## (110)-oriented Ti3RhZn2 surface (P4mm, #99), 6.6 Å thick film
r²SCAN+D3(BJ) results
specific surface energy: 2.34 J m-2

## La2Co3NiSi4 (P-4m2), neutral Ni-on-Co antisite (site 1 of 3), 30-atom cell, from the pure elements
r²SCAN+rVV10 results
remark: doubtful: it includes the strain energy of another functional's geometry
defect formation energy: -0.40 eV

## TiW2Al5 (P4/mmm, #123), neutral missing Ti atom, 32-atom host supercell
PBEsol+DMFT results
maximum long-time d-shell magnetic moment in the paramagnetic phase: 0.188 μ_B
maximum equal-time d-shell moment: 1.582 μ_B

## Cs3Rb2CuSb2 (R-3m, #166)
DFT (r2SCAN) results
E_form: -0.50 eV per atom

## Sc2GaAlN4 (C2/m)
MACE-MPA-0 (machine-learned potential) results
E_form: -1.26 eV per atom

## TaNb4Mn5 (P4/mmm)
N12 results
density of electronic states g(E) within roughly 0.2 eV on either side of the Fermi level: 0.327 states/eV per atom

## gahnite (zinc aluminate), Mo replacing Al, 1 out of 8
hybrid DFT (HSE06) results
computed max. energy gap near EF: 2.856 eV
computed energy gap between occupied and unoccupied states: 2.856 eV
total spin moment per cell: 3 μ_B
maximum site-projected spin moment: 1.923 μ_B

## Au3Ag5 (I-4m2, #119)
hybrid DFT (HSE06) results
computed band gap: 0.00 eV

## (100)-oriented CsAuS surface (Cmcm, #63), 10.4 Å thick film
TM results
specific surface energy: 0.22 J m-2

## (010)-oriented CuAsTe3 surface (Cmc2_1, #36), 9.3 Å thick film
hybrid DFT (HSE06) results
remark: doubtful
vacuum work function: 4.57 eV

## Cu2MnSiS4 (I-42m, #121), neutral missing Si atom, 32-atom host supercell
PBEsol+DMFT results
maximum long-time d-shell magnetic moment in the paramagnetic phase: 4.742 μ_B
maximum equal-time d-shell moment: 4.771 μ_B

## chalcostibite CuSbS2 (Pnma), Ga substituting for Sb, 1 in 8
DFT-PBEsol results
computed max. energy gap near EF: 0.609 eV
computed energy gap between occupied and unoccupied states: 0.609 eV
experiment: undoped CuSbS2 (Pnma): band gap 1.5 eV

## Zr3Ag5 (P4/mmm, #123)
EAM (force field) results
remark: doubtful: it relaxed to a cell whose proportions differ from the given one's by over 8%
lowest zone-centre optic mode frequency (negative when imaginary): 60.62 cm^-1

## NaAlP2S6 (Fdd2, #43), neutral Li in an interstitial position, 40 atoms per supercell, pure elements as reference
r²SCAN+D3(BJ)-ATM results
defect formation energy: -0.32 eV

## Sc5PSe4 (I4/m, #87)
DFT (r2SCAN) results
density of electronic states g(E) within roughly 0.2 eV on either side of the Fermi level: 0.464 states/eV per atom

## TiMo4S8Se2, W replacing Mo (site 2 of 4) in a sheet, 1 out of 8
HSEsol results
remark: doubtful
electron affinity (EA): 5.68 eV

## copper germanide (Cu3Ge) (Pm-3m, #221), (311)-oriented surface, 11.0 Å thick film
DFT-PBEsol results
specific surface energy: 1.41 J m-2

## cadmium cyanamide (CdCN2) (R-3m, #166), Zr replacing Cd, 1 out of 8
DFT-PBEsol results
substitutional energy: -1.53 eV

## SrPtAs (P-6m2)
DFT (r2SCAN) results
unit-cell parameter a: 4.273 Å
unit cell dimension c: 4.483 Å
ρ_calc: 8.378 g/cc
mean nearest-neighbour distance: 2.756 Å
closest atom–atom distance: 2.467 Å

## BaCuBiSe3 (P-1, #2)
DFT (r2SCAN) results
unit-cell parameter a: 4.211 Å
b-axis length: 9.019 Å
unit cell dimension c: 9.225 Å

## PbCd2Se3 (C2/c, #15)
hybrid DFT (HSE06) results
computed max. energy gap near EF: 0.487 eV
computed energy gap between occupied and unoccupied states: 0.487 eV

## filled beta-Mn-type Mo3Ni2N, neutral H in an interstitial position, 24 atoms per supercell, pure elements as reference
r²SCAN+SOC results
defect formation energy: 0.16 eV

## indium sulfide (In2S3) (Fddd, #70), neutral missing S atom (site 1 of 2), in the sulfur-rich limit, using a cell of 40 atoms
DFT (r2SCAN) results
defect formation energy: 2.52 eV

## RhNi5In3Sn3 (Pmm2, #25), Ga replacing Sn (next to 3 In, 4 Ni and 2 Rh), 1 out of 6
DFT (r2SCAN) results
unit-cell parameter a: 4.350 Å
b-axis length: 5.209 Å
unit cell dimension c: 9.094 Å
average bond length at the dopant site (9 nearest neighbors): 2.746 Å
relative change in mean atomic volume: -1.482 %